Computed values

r²SCAN gives the Mg_{In}–N_{O} complex in bixbyite In₂O₃ a transition level ε(2+/+) measured from the VBM of 1.16 eV and a transition level ε(+/-) measured from the VBM of 1.51 eV.

HSE predicts that the (112̄0) face of MnCsI₃ (P6₃/mmc) (outermost layer a half layer of I, subsurface CsMnI, from the bulk band edges) has an electron affinity χ of 2.5 eV.

r2SCAN+rVV10 with HSE06 band edges predicts that the V_{Se} defect in InBa₂SbSe₅ (Cmc2₁) (4a site at x = 0, y = 0.28, z = 0.03, growth conditions giving the lowest defect formation energy) (remark: further charges may be stable; By its imaginary polar vibration the perfect crystal would distort at 0 K, and these numbers are for the undistorted form) has a formation energy in the +2 charge state with the Fermi level at the valence band maximum of -0.33 eV and a formation energy in the 0 charge state with the Fermi level at the valence band maximum of 1.58 eV.

HSE predicts that the (001) face of In₂Ag₂TeSe₃ (C2) (outermost layer Se, subsurface In, from the bulk band edges) has an electron affinity χ of 5.0 eV.

r2SCAN with HSE06 band edges gives the P_{Ga} defect in GaAs a 0–0 transition energy for hole capture starting from charge state 0 of 0.85 eV, an E_rel (h⁺ capture at q = 0) of 0.20 eV, an average phonon energy for hole capture in charge state 0 of 25 meV, a lower limit of the Huang-Rhys parameter for hole capture at q = 0 of 7.9, a classical energy barrier for hole capture by multiphonon emission at charge 0 of 0.55 eV and an emission peak energy for radiative hole capture in charge state 0 of 0.66 eV.

r²SCAN predicts that the (110) surface of Co4N (Pm-3m) (ending in half a plane of Co2N over 2 Co) has an outward relaxation of surface N atoms relative to the slab center of 0.09 Å.

r2SCAN+rVV10 with HSE06 band edges predicts that the Ni_{Li} defect in orthorhombic InLiSe₂ (in the growth limit that most favours this defect) (remark: further charges may be stable) has a formation energy in the +2 charge state with the Fermi level at the valence band maximum of -0.70 eV, a formation energy in the +1 charge state with the Fermi level at the valence band maximum of -0.82 eV, a formation energy in the 0 charge state with the Fermi level at the valence band maximum of 0.63 eV and a formation energy in the -1 charge state with the Fermi level at the valence band maximum of 3.25 eV.

r²SCAN predicts that the v_{V}⁰ defect in Al₂₀V₂Pr (Fd3̄m) (vanadium-rich environment) has a defect formation energy (no ionic relaxation) of 2.27 eV and a change in the non-4f part of the net moment of 0.0 μ_B.